Simulation summary

formula, symmetry, system, functional, formation energy with Fermi level in mid gap [eV]
monoclinic La2ScAlO6, P2_1/c, "substitutional Zr on the La site (ZrLa), optimal growth conditions for forming the defect", r2SCAN with HSE06 band edges, 0.49